NaTi3N4 (space group R-3m, #166); r2SCAN meta-GGA; K0 188 GPa
Mn2Al3Si (space group C2), no spin; r2SCAN meta-GGA; K0 172 GPa
LiNiSi (space group P4/nmm, #129); r2SCAN meta-GGA; K0 54 GPa
Sc3Ti4WN8 (space group C2/m, #12); r2SCAN meta-GGA; K0 275 GPa
FeAu2Al2 (space group I4/mmm); r2SCAN meta-GGA; K0 138 GPa
Cu3PSe2S2 (space group Fmm2); r2SCAN meta-GGA; K0 79 GPa
Hf3HgB4Bi (space group P3m1, #156); GGA-PBEsol; K0 129 GPa
RbKBeSiSe4 (space group F222); r²SCAN+rVV10; K0 20 GPa